Computed values

compound; space group; functional; remark; result
Pt₃Zn₅; Cmmm; LDA; doubtful: it includes the strain energy of another functional's geometry; ΔE_f -0.46 eV per atom
BaCuSn2; R-3m; HSE; -; ΔE_f -0.42 eV per atom
Zr₂Cd; I4/mmm; r²SCAN; -; resistivity ρ at 300 K 41.4 micro-ohm cm
BaSrPdZn; R3m; GGA-PBEsol; -; "density of electronic states g(E) within roughly 0.2 eV on either side of the Fermi level 0.722 states/eV per atom; polycrystalline shear modulus in the Voigt-Reuss-Hill approximation 8.68 GPa; Hill Young's modulus E_H 22.96 GPa; elastic stiffness coefficient c11 48.93 GPa; elastic stiffness coefficient c12 27.22 GPa; elastic stiffness coefficient c13 9.71 GPa"
Sr2Ge4Te5S; C2/m; HSE; -; calculated E_g 1.23 eV
Sn₂Sb₂Te₄Se; Cm; HSE; -; calculated E_g 0.00 eV
Mo₆PtRh; Pm3̄; PET-OMAD-S (machine-learned potential); -; "polycrystalline shear modulus in the Voigt-Reuss-Hill approximation 91.57 GPa; Hill Young's modulus E_H 246.3 GPa; elastic stiffness coefficient c11 458.5 GPa; elastic stiffness coefficient c12 167.7 GPa; elastic stiffness coefficient c44 66.60 GPa; ν_H 0.345"
Ru₂CuAl; P4mm; PET-MAD-S 1.6 (machine-learned potential); -; ΔE_f -0.12 eV per atom